r2SCAN meta-GGA run on CoNi3H8 (Pm-3m) (remark: the magnetic order is undecided) finished: magnetization M = 0.00 μ_B/atom
r2SCAN meta-GGA run on ordered Cd0.5Zn0.5As2 (P2_1/c) finished: magnetization M = 0.00 μ_B/atom
r²SCAN+U run on BaCu2GeO4 (I4_1/acd) finished: magnetization M = 0.00 μ_B/atom
r2SCAN meta-GGA run on RbTe2O6 (Fd-3m) finished: magnetization M = 0.00 μ_B/atom
r²SCAN+rVV10 run on ZnAlNOF6 (Imma) finished: magnetization M = 0.00 μ_B/atom
r2SCAN meta-GGA run on Zn2Si2AsP3 (C2) finished: magnetization M = 0.00 μ_B/atom
r2SCAN meta-GGA run on CaAs2O6 (P6_3/mcm) finished: magnetization M = 0.00 μ_B/atom
r²SCAN+rVV10 run on Zn3SnGeTe5 (R3m) finished: magnetization M = 0.00 μ_B/atom
HSE06 hybrid DFT run on Sb3O3(BO3) (P63/m) finished: magnetization M = 0.00 μ_B/atom
HSE06 hybrid DFT run on MgMo2N2S2 (P-3m1) finished: magnetization M = 0.00 μ_B/atom
r2SCAN meta-GGA run on Ag3In4AsS6 (R3) finished: magnetization M = 0.00 μ_B/atom
r²SCANh run on RbHf6(CN2)2F21 (C2/m) finished: magnetization M = 0.00 μ_B/atom
r²SCAN+rVV10 run on KLaCd2Te2S2 (P-3m1) finished: magnetization M = 0.00 μ_B/atom
r2SCAN meta-GGA run on Mo3Tc2Si3 (Ibam) finished: magnetization M = 0.00 μ_B/atom
r2SCAN meta-GGA run on Hf24N23 (P31m) finished: magnetization M = 0.00 μ_B/atom
r²SCAN+U run on TiTaO4 (I4_1md) finished: magnetization M = 0.00 μ_B/atom
r²SCAN+rVV10 run on Li6Zn2In4Ga8Se12S5 (P-3m1) finished: magnetization M = 0.00 μ_B/atom
r2SCAN meta-GGA run on Pd2AgZn (I4/mmm) finished: magnetization M = 0.00 μ_B/atom
r2SCAN meta-GGA run on ordered ScSe0.25S0.75 (Pm-3m) finished: magnetization M = 0.00 μ_B/atom
r2SCAN meta-GGA run on NiCuAl3 (P3m1) finished: magnetization M = 0.00 μ_B/atom
optB86b-vdW run on BiRuIrTeSeS (P2_1) finished: magnetization M = 0.00 μ_B/atom
r2SCAN meta-GGA run on LaBeSbO5 (C2/c) finished: magnetization M = 0.00 μ_B/atom
r²SCAN+U run on NaNiCr(PO4)2 (Cm) finished: magnetization M = 0.00 μ_B/atom
r2SCAN meta-GGA run on BaPt4Sn6P6 (R-3) finished: magnetization M = 0.00 μ_B/atom
r2SCAN meta-GGA run on VSe (P6_3/mmc) finished: magnetization M = 0.00 μ_B/atom
r2SCAN meta-GGA run on NiAs-type VTe (P63/mmc) finished: magnetization M = 0.00 μ_B/atom
r2SCAN meta-GGA run on ScTiBe2Ge2 (P-3m1) finished: magnetization M = 0.00 μ_B/atom
r2SCAN meta-GGA run on T12-Si finished: magnetization M = 0.00 μ_B/atom
optB86b-vdW run on TlBi2 (P-3m1) finished: magnetization M = 0.00 μ_B/atom
r2SCAN meta-GGA run on LiTl2CoF6 (Fm-3m) (remark: the magnetic order is undecided) finished: magnetization M = 0.40 μ_B/atom
optB86b-vdW run on Ba4InO (Cmcm) (remark: the magnetic order is undecided) finished: magnetization M = 0.18 μ_B/atom
r2SCAN meta-GGA run on Ti2O3 (Immm) finished: magnetization M = 0.00 μ_B/atom